Calculated properties

lanthanum aluminum carbide (LaAl3C3) in P63/mmc, hexagonal (+2.4% biaxial strain in the (0001) plane, other dimensions held) was studied in PBEsol, where its electronic DOS in a window of about ±0.4 eV centered on the Fermi energy equals 0.155 states/eV per atom and its mean in-plane normal stress in the tension-positive convention equals 7.855 GPa.
Within PBE+D3(BJ), Ga2TeSe in P3m1, trigonal (-0.8% uniaxial strain along [11-20]) is found to have a strain energy of 0.453 meV/atom and a uniaxial tensile stress (negative in compression) of -0.596 GPa.
indium gallium aluminum antimonide (In2GaAlSb4) in Cm, monoclinic was studied in PET-OMat-S (machine-learned potential), where its formation enthalpy equals -0.11 eV/atom.
Within PBEsol, TaNb5AsP5 in Cm, monoclinic is found to have a shortest bond length from Nb to its first coordination sphere of 2.513 Å and a maximum distance from Nb to its first-shell neighbors of 2.591 Å.
zinc-blende GaN in F-43m was studied in PBEsol, where its static dielectric constant κ equals 10.5. When it is measured, the static permittivity is 9.3 (zincblende).
indium nitride (InN) (+3% biaxial strain in the (0001) plane) was studied in GFN1-xTB (tight binding), where its softest optical mode frequency at q = 0 (negative if unstable) equals 67.13 cm⁻¹.
GeMoCS in P-6m2, hexagonal was studied in PBE, where its crystallographic density D_x equals 6.704 g/cm3, its mean distance to the closest neighbouring atom equals 2.299 Å, its length of lattice vector a equals 3.180 Å, its unit-cell parameter c equals 12.03 Å and its mean distance between the germanium site and the 3 closest atoms equals 2.197 Å.
Within MACE-MPA-0 (machine-learned potential), PbBiFeTiO6 in Imm2, orthorhombic (-1.5% biaxial strain in the (100) plane) is found to have a mean atomic volume of 14.0 A^3/atom.
Within PBEsol, strontium lead tin oxide (SrPbSn2O6) in P4/mmm, tetragonal (remark: doubtful) is found to have a directionally averaged hole effective mass (harmonic mean) of 1.311 m0.
rock-salt VC in Fm-3m was studied in PBE, where its elastic stiffness constant C44 equals 192.2 GPa, its ν_H equals 0.216, its v_L (polycrystal) equals 10.10 km s⁻¹, its polycrystalline transverse sound velocity equals 6.079 km s⁻¹ and its elastic-constant Debye temperature T_D equals 962.8 K. In experiments on it, the Poisson's ratio is 0.22 (cubic).
Sn4C3Ge in P3m1, trigonal was studied in LDA, where its mean atomic volume equals 17.7 A^3/atom.
Zn2SnSiO6 in R3 (+2.4% biaxial strain in the (0001) plane, other dimensions held) was studied in PET-MAD-S 1.6 (machine-learned potential), where its strain energy equals 17.41 meV/atom and its mean in-plane normal stress in the tension-positive convention equals 10.81 GPa.